- pristine Ta(110), surface Ta atom (bonded to H and 10 Ta, and to C of the adsorbate; 0.1 Å above the adsorbate-free surface's top heavy atom; one of 2 alike) beside the adsorbed product of the step OMe* → H2C=O* + H* (earlier: OMe is adsorbed alone), coverage = 0.81/nm2: r2SCAN on r2SCAN+rVV10 geometries (remark: the product may have lower forms) ground-state q_Bader(Ta) 0.39 e, atoms-in-molecules (AIM) charge on Ta with the core vacancy present and its charge counted -0.33 e, difference between the highest and lowest initial-state Ta 4f7/2 shifts of like atoms 0.06 eV
- α-cristobalite SiO₂(101), 4.9 Si-H nm⁻², surface Si atom (bonded to 3 O, and to O of the adsorbate; 0.5 Å below the adsorbate-free surface's top heavy atom) beside reacted acetic acid (turned into C2H5O2 (with H from the slab, on Si)), coverage = 0.61/nm2: r2SCAN+rVV10 (remark: other products may be lower) distance from Si to its nearest bonded O neighbour 1.61 Å, distance from Si to its farthest bonded O neighbor 1.62 Å, distance from surface Si to the bonded O atom of the adsorbate 1.62 Å
- the reaction Pt(C2H5)F5* → PtF5* + C2H5* on Pt(111): RPBE//rev-vdW-DF2 (remark: only an estimate, as no saddle converged) reaction barrier measured from the adsorbed reactant 2.04 eV
- CHCHCHCHCH* + O* → CHCHCCHCH* + OH* on Ir(100): harmonic transition-state theory on rev-vdW-DF2 (remark: this method missed its lab check on barriers; a lower path, on which other bonds change too, may exist) common logarithm of the rate constant of the forward reaction in s⁻¹ per site, at 200 °C and unit coverages -1.1, common logarithm of the rate constant of the forward reaction in s⁻¹ per site, at 300 °C and unit coverages 1.4, common logarithm of the rate constant of the forward reaction in s⁻¹ per site, at 400 °C and unit coverages 3.1, log10 of the backward rate constant in site⁻¹ s⁻¹ at 300 °C and unit coverages -6.3
- low-density amorphous InGaZnO₄ (4.75 g/cm³), O atom (bonded to 2 In and 1 Ga; 3.16 Å from the defect) at interstitial H (charge -1; as a hydroxyl; nearest metals Zn at 2.6 Å, Zn at 2.7 Å, In at 3.0 Å, Ga at 3.5 Å and In at 3.8 Å): r2SCAN (remark: not checked against measurements; a learned potential made the glass; the structure isn't a minimum in HSE06; metals trap two of the electrons, and in HSE06 such forms are almost never as stable as charge +1; includes a lasting rearrangement of the glass; without the cell's charged background, about 0.2 eV higher per unit of positive charge; with the core hole its sign may differ) initial-state O 1s core-level shift (CLS) from the mean O binding energy in the defect-free film 0.02 eV, initial-state O 1s core-level binding energy shift relative to the same atom in the defect-free structure -0.10 eV
- AlIr (space group Pm3̄m), vacancy-assisted tungsten migration, Al-site substitutional–vacancy pair, vacancy also on the Al site: optB86b-vdW on r2SCAN geometries (remark: not checked against measurements; activation energies built on it missed their lab check) E_m (3D) 3.48 eV, maximum saddle-point energy of the dopant-moving jumps, with the lowest dopant–vacancy pair as zero 3.48 eV
- ClF3 adsorbed on hydroxylated β-Ga2O3(010), with 5.8 terminal OH and 5.8 bridging OH per nm², coverage 0.73 per nm², intact: r2SCAN+rVV10 (remark: partly dissociated, with a bond stretched by over 18%; at best metastable, as a reacted form is lower in r2SCAN+rVV10) shortest bond from adsorbate Cl to surface O 1.98 Å, shortest bond from adsorbate F to surface Ga 1.93 Å, largest change in Cl-F bond length on adsorption 0.406 Å
- β-Si₃N₄(0001) surface with 6.0 NH₂/nm² and 6.0 NH/nm², reaction N-WCl4* + NH3 + NH3 → N-WCl3(NH2)* + NH3·HCl (co-reactant's ligand exchange; following N-H* + WCl5 → N-WCl4* + HCl; the grafted W is bonded to one N of the surface; one surface proton has also moved), in-plane supercell area 1.50 nm²: rev-vdW-DF2//r2SCAN+rVV10 (remark: r2SCAN+rVV10 missed its lab check on barriers) forward reaction barrier from the adsorbed state 1.06 eV, relative energy of the transition state (zero = separated reactants) -0.18 eV, reverse activation energy from an intermediate 0.56 eV
- polar orthorhombic (Pca21) Hf0.5Zr0.5O2 with Ca on 3.12% of the cation sites and W on 3.12% of the cation sites, stress-free, one quasi-random Hf15Zr15CaWO64 cell, single domain, axis 1 the long one and 3 along the polarization as counted from fluorite: r2SCAN+rVV10 frozen-ion piezoelectric constant e33 0.63 C/m², e33, ionic part -2.23 C/m², clamped-ion elastic constant C33 436 GPa
- silicon carbodiimide nitride (space group Aea2), palladium incorporated on the silicon sublattice: r2SCAN with HSE06 band edges (remark: a further charge may be stable) q_max (stable charge states) 1 e
- H loss from SiH₄* to give SiH₃* and H* on the Si-terminated (210) facet of HfSi (axis convention b < c < a): r2SCAN+rVV10//rev-vdW-DF2 (remark: not checked against measurements) energy of reaction with all species adsorbed separately -0.05 eV
- step Mo((CH₃)₃CN)2(N(CH₃)₂)2* ⟶ Mo(CH₃C(CH₂)(CH₃)N)((CH₃)₃CN)(N(CH₃)₂)2* + H* over Mo(110) bearing 9.1 × 10¹⁴ CO cm⁻², slab cell with a surface area of 1.75 nm²: optB88-vdW//rev-vdW-DF2 (remark: the same calculation in rev-vdW-DF2 missed its lab check on clean surfaces' barriers; the barrier may be far too high, as the path may not begin at the reactant's lowest pose; it binds differently on the clean surface) change in transition-state energy from the clean surface, with both energies relative to the gas 4.06 eV